Computed values

| formula | functional | TO phonon at Γ [cm⁻¹] | measured |
|---|---|---|---|
| B1 argentous fluoride | optB86b-vdW | 186 | zone-centre TO phonon = 5.1 THz (NaCl structure) |